HSE06 predicts that a (110) slab of V$_{3}$Mo [Fm$\bar{3}$m, No. 225] (thickness t = 6.4 Å) has a near-Fermi-level density of states (DOS, window half-width ≈ 0.2 eV) of 0.916 states/eV per atom.

LDA predicts that a (001) slab of Y$_{3}$Fe$_{4}$Ga$_{4}$ [I$\bar{4}$3m, No. 217] (thickness t = 10.9 Å) has a near-Fermi-level density of states (DOS, window half-width ≈ 0.2 eV) of 0.920 states/eV per atom, a spin polarization near the Fermi level of 1.83 % and a largest on-site spin moment of 1.751 Bohr magnetons.

PBEsol gives a (10$\bar{1}$0) slab of MnNi$_{5}$ [P$\bar{6}$2m, No. 189] (thickness t = 14.8 Å) a near-Fermi-level density of states (DOS, window half-width ≈ 0.2 eV) of 1.552 states/eV per atom, a spin polarization near the Fermi level of -40.88 % and a largest on-site spin moment of 3.076 Bohr magnetons.

r2SCAN gives a (010) slab of Cu$_{3}$Nb$_{2}$O$_{8}$ [P$\bar{1}$, No. 2] (thickness t = 9.6 Å) (remark: not the ground state) a near-Fermi-level density of states (DOS, window half-width ≈ 0.2 eV) of 0.351 states/eV per atom, a spin polarization near the Fermi level of -88.15 % and a largest on-site spin moment of 0.712 Bohr magnetons.

r2SCAN predicts that MgYAl [P$\bar{6}$2m, No. 189] has a near-Fermi-level density of states (DOS, window half-width ≈ 0.2 eV) of 0.220 states/eV per atom.

r2SCAN+rVV10 predicts that a (10$\bar{1}$0) slab of TaRh$_{3}$ [P6$_{3}$/mmc, No. 194] (thickness t = 9.5 Å) (remark: doubtful) has a near-Fermi-level density of states (DOS, window half-width ≈ 0.2 eV) of 0.747 states/eV per atom.

TASK gives a (110) slab of CrIr [P4/mmm, No. 123] (thickness t = 13.1 Å) (remark: doubtful: the cells may be in different spin or electronic states, so their differences needn't come from the stated change) a near-Fermi-level density of states (DOS, window half-width ≈ 0.2 eV) of 0.849 states/eV per atom.

PBEsol predicts that a (10$\bar{1}$0) slab of U$_{2}$Ni$_{3}$Al [P6$_{3}$/mmc, No. 194] (thickness t = 8.9 Å) has a near-Fermi-level density of states (DOS, window half-width ≈ 0.2 eV) of 1.872 states/eV per atom, a spin polarization near the Fermi level of 24.77 % and a largest on-site spin moment of 0.769 Bohr magnetons.